Task: estimate the HSE06 result for the calcium–fluorine complex (CaY–FO) in cubic yttrium sesquioxide (charge +1, spin 1/2, on the Y site with 6 O at a mean 2.28 Å, about C1 symmetry, nucleus: Y with 6 O at 2.16 to 2.55 Å, 2.55 Å from the atom with the most spin) (remark: the isotropic part lacks core polarization).
Answer: isotropic hyperfine constant a of yttrium-89 9.13 MHz and axial component b of the ⁸⁹Y hyperfine tensor (where A∥ = a + 2b) -2.04 MHz